compound  space group  system  functional  remark  result
Ca2Pd7GaP3  I-4m2, #119  neutral calcium-on-palladium antisite (Ca_Pd) (site 3 of 4), 26 atoms per supercell  r2SCAN meta-GGA  -  maximum host-atom displacement 0.353 Å
CoNi3Cu2  P4mm, #99  (110) face, film 7.0 angstroms in thickness  GAM  -  work function φ 4.5 eV
Ag2In2Sn  P4/mbm, #127  (101) face, film 9.1 angstroms in thickness  MVS  -  work function φ 4.1 eV
Ga6Al2N5As3  P1  neutral Ga-on-Al antisite (next to 4 N), 32-atom cell, from the pure elements  DFT-LDA  doubtful: it includes the strain energy of another functional's geometry  ΔEf 1.5 eV
MnFeNiGa  F-43m, #216  -  HISS  -  density of states N(E) averaged over approximately EF ± 0.4 eV 0.723 states/eV per atom; spin polarization near the Fermi level -67.09 %; maximum site-projected spin moment 4.141 Bohr magnetons
Ag2Zn8Ga  C2/m  (100) surface, 20.1 Å film  HSE12  -  computed bandgap 0.0 eV
Fe2PtPdNi2  P4/mmm, #123  -  DFT (PBEsol)  -  lowest zone-centre optic mode frequency (negative when imaginary) 77.45 cm-1
PbNbF6  Fm-3m, #225  niobium-site vanadium, 1-in-4 replacement  HSE06 hybrid DFT  -  density of states N(E) averaged over approximately EF ± 0.4 eV 0.158 states/eV per atom; spin polarization near the Fermi level 100 %; total magnetic moment per cell 4 Bohr magnetons; maximum site-projected spin moment 1.655 Bohr magnetons
Pd2Ge  P31m, #157  palladium-site antimony (Sb_Pd) (11-fold site), 1-in-18 replacement  r2SCAN meta-GGA  -  density of states N(E) averaged over approximately EF ± 0.4 eV 0.253 states/eV per atom
Mg7Au  Fm-3m, #225  -  r2SCAN meta-GGA  doubtful  density of states N(E) averaged over approximately EF ± 0.4 eV 0.455 states/eV per atom
BaAg4As2  P42/mnm, #136  (001) face, film 10.7 angstroms in thickness  r2SCAN+SOC  -  work function φ 3.9 eV
CdZn4S5  Imm2, #44  (100) face, film 7.7 angstroms in thickness  HSEsol  doubtful: it includes the strain energy of another functional's geometry  surface energy per unit area 0.5 J/m^2
AgAlS2  P3m1, #156  aluminum-site tin (Sn_Al), 1-in-9 replacement  MACE-MPA-0+D3(BJ) (machine-learned potential)  -  energy of substitution 1.9 eV
Sr2MgGa7  P-4m2, #115  neutral gallium vacancy (V_Ga) (site 4 of 5), 30 atoms per supercell  WC  -  density of states N(E) averaged over approximately EF ± 0.4 eV 0.335 states/eV per atom
MnPd2Sn  Fm-3m  (110) surface, 4.5 Å film  r2SCAN meta-GGA  -  surface energy per unit area 1.1 J/m^2
MgCuVO4  Cmcm, #63  oxygen-site sulfur (S_O) (4-fold site), 1-in-16 replacement  HSE06 hybrid DFT  -  computed width of the largest electronic gap close to EF 2.262 eV; computed gap between the highest occupied and lowest unoccupied levels 2.262 eV